Simulation summary

compound	system	method	remark	result
adlayer of HfCp on Hf/N-terminated HfN(100)	1.54 nm² cell	r2SCAN+rVV10//rev-vdW-DF2	not checked against measurements; may be too high, as it was run without spin	average formation energy per adsorbate at a coverage of 2.6 nm⁻², relative to bulk Hf and gas-phase CH4 and H2 4.41 eV; average formation energy per adsorbate at a coverage of 3.9 nm⁻², relative to bulk Hf and gas-phase CH4 and H2 4.61 eV; average formation energy per adsorbate at a coverage of 4.5 nm⁻², relative to bulk Hf and gas-phase CH4 and H2 4.81 eV; average formation energy per adsorbate at a coverage of 5.2 nm⁻², relative to bulk Hf and gas-phase CH4 and H2 5.16 eV
adlayer of acac on Ir(100)	1.86 nm² cell, acac: acetylacetonate	rev-vdW-DF2	not checked against measurements; at best metastable in rev-vdW-DF2; lies above a mixture of thinner and denser layers in rev-vdW-DF2	mean energy of formation per adspecies at a surface density of 3.8 nm⁻², relative to CH4(g), H2O(g) and H2(g) 4.55 eV
Al-terminated D023-ZrAl3(110) slab with adsorbed atomic F	1.47 nm² cell	r2SCAN+rVV10//rev-vdW-DF2	not checked against measurements; the surface itself rearranges; lies above a mixture of thinner and denser layers in rev-vdW-DF2	E_form per adsorbate (mean, 8.2 nm⁻², F2(g) reference) -4.58 eV; E_form per adsorbate (mean, 10.2 nm⁻², F2(g) reference) -4.61 eV; E_form per adsorbate (mean, 12.2 nm⁻², F2(g) reference) -4.68 eV
adlayer of N(CH3)2 on Al/Cu-terminated θ-CuAl2(101)	1.41 nm² cell	rev-vdW-DF2	not checked against measurements	mean energy of formation per adspecies at a surface density of 0.7 nm⁻², relative to CH4(g), NH3(g) and H2(g) 0.79 eV; mean energy of formation per adspecies at a surface density of 1.4 nm⁻², relative to CH4(g), NH3(g) and H2(g) 0.81 eV; mean energy of formation per adspecies at a surface density of 2.1 nm⁻², relative to CH4(g), NH3(g) and H2(g) 0.86 eV; mean energy of formation per adspecies at a surface density of 2.8 nm⁻², relative to CH4(g), NH3(g) and H2(g) 0.89 eV; mean energy of formation per adspecies at a surface density of 3.6 nm⁻², relative to CH4(g), NH3(g) and H2(g) 0.99 eV; mean energy of formation per adspecies at a surface density of 4.3 nm⁻², relative to CH4(g), NH3(g) and H2(g) 1.05 eV
atomic F adlayer on Al/Ru-terminated RuAl(110)	1.01 nm² cell	optB88-vdW//rev-vdW-DF2	not checked against measurements	E_form per adsorbate (mean, 1.0 nm⁻², F2(g) reference) -3.66 eV; E_form per adsorbate (mean, 3.9 nm⁻², F2(g) reference) -3.70 eV; E_form per adsorbate (mean, 5.9 nm⁻², F2(g) reference) -3.72 eV; E_form per adsorbate (mean, 7.9 nm⁻², F2(g) reference) -3.68 eV; E_form per adsorbate (mean, 9.9 nm⁻², F2(g) reference) -3.66 eV
adlayer of atomic Ni on Ni/Si-terminated NiSi(010) (axes b < a < c)	1.16 nm² cell	RPBE//rev-vdW-DF2	not checked against measurements; the surface itself rearranges; may be far too high, as forms that rebuild the surface were set aside	average formation energy per adsorbate at a coverage of 17.3 nm⁻², relative to bulk Ni -0.11 eV
adsorbed layer of Al atoms on Rh(100)	1.16 nm² cell	optB88-vdW//rev-vdW-DF2	not checked against measurements	average formation energy per adsorbate at a coverage of 0.9 nm⁻², relative to bulk Al -1.82 eV; average formation energy per adsorbate at a coverage of 3.4 nm⁻², relative to bulk Al -1.78 eV; average formation energy per adsorbate at a coverage of 5.2 nm⁻², relative to bulk Al -1.74 eV; average formation energy per adsorbate at a coverage of 6.9 nm⁻², relative to bulk Al -1.75 eV; average formation energy per adsorbate at a coverage of 8.6 nm⁻², relative to bulk Al -1.70 eV; average formation energy per adsorbate at a coverage of 10.3 nm⁻², relative to bulk Al -1.61 eV
atomic H adlayer on Al-terminated Ni2Al3(10-11)	1.21 nm² cell	RPBE//rev-vdW-DF2	not checked against measurements; the surface itself rearranges	E_form per adsorbate (mean, 14.9 nm⁻², H2(g) reference) 0.00 eV; E_form per adsorbate (mean, 16.5 nm⁻², H2(g) reference) 0.02 eV; E_form per adsorbate (mean, 20.7 nm⁻², H2(g) reference) 0.07 eV
C* on Al/Cu-terminated η2-CuAl(001) (b < c < a)	1.23 nm² cell	rev-vdW-DF2	not checked against measurements; the surface itself rearranges; lies above a mixture of thinner and denser layers in rev-vdW-DF2	adsorbate formation energy averaged over the layer, 2.4 nm⁻², with chemical potentials set by CH4(g) and H2(g) 2.41 eV; adsorbate formation energy averaged over the layer, 4.1 nm⁻², with chemical potentials set by CH4(g) and H2(g) 2.41 eV; adsorbate formation energy averaged over the layer, 6.5 nm⁻², with chemical potentials set by CH4(g) and H2(g) 2.38 eV; adsorbate formation energy averaged over the layer, 8.9 nm⁻², with chemical potentials set by CH4(g) and H2(g) 2.42 eV
adsorbed layer of CH3C on Al-terminated NiAl(100)	1.0 nm² cell	optB88-vdW//rev-vdW-DF2	not checked against measurements; the surface itself rearranges	adsorbate formation energy averaged over the layer, 9.0 nm⁻², with chemical potentials set by CH4(g) and H2(g) 2.05 eV
adlayer of acac on Pt(111)	1.69 nm² cell, acac: acetylacetonate	r2SCAN+rVV10//rev-vdW-DF2	not checked against measurements	mean energy of formation per adspecies at a surface density of 4.1 nm⁻², relative to CH4(g), H2O(g) and H2(g) 5.80 eV; mean energy of formation per adspecies at a surface density of 5.3 nm⁻², relative to CH4(g), H2O(g) and H2(g) 6.27 eV